PBE0-D3(BJ)/SMD//B3LYP-D4 predicts that the aqueous reaction of H3PO4 with TaO(OH)2-NHTaO(OH)2 (a model cluster for the oxidised surface of tantalum nitride) that breaks the Ta–N bond (with 3 extra explicit water molecules and 1 M etchant, route where the new group first attaches to the metal) (remark: this method missed its lab check; includes the metal's uptake of water; the metal may hold too few waters; forms with a further bridge, which can be much lower, were left out) has a Gibbs energy change ΔG for forming the prereaction complex from the separated reactants at 25 °C of -81.2 kJ mol⁻¹, a free energy of the Ta–O bond-forming transition state TS1 relative to the isolated reactants at 25 °C of -62.0 kJ mol⁻¹, a Gibbs free energy change from the separated reactants to the bond-intact intermediate bearing a new non-water ligand on the metal center at 25 °C of -109.4 kJ mol⁻¹, a G(TS2) − G(separated reactants) for the Ta–N bond-breaking step at 25 °C of -71.7 kJ mol⁻¹ and a Gibbs free energy of the product complex relative to the separated reactants at 25 °C of -157.0 kJ mol⁻¹. LC-ωPBE-D3(BJ)/SMD//B3LYP-D4 gives aqueous-phase scission of the tin–oxygen bond in Sn(OH)3-OSn(OH)3 (a molecular model for SnO2) by HBr (3 additional explicit water molecules, 1 M preassociated etchant, incoming ligand binds to the metal first) (remark: this method missed its lab check; includes the metal's uptake of water; the metal may hold too few waters; forms with a further bridge, which can be much lower, were left out) a Gibbs energy change ΔG for forming the prereaction complex from the separated reactants at 25 °C of -85.7 kJ mol⁻¹, a ΔG at 25 °C from the separated reactants to the first transition state (Sn–Br bond formation with hydrogen transfer) of -62.9 kJ mol⁻¹, a Gibbs free energy change from the separated reactants to the bond-intact intermediate bearing a new non-water ligand on the metal center at 25 °C of -128.2 kJ mol⁻¹, a G(TS2) − G(separated reactants) for the Sn–O bond-breaking step at 25 °C of -78.0 kJ mol⁻¹ and a Gibbs free energy of the product complex relative to the separated reactants at 25 °C of -81.9 kJ mol⁻¹.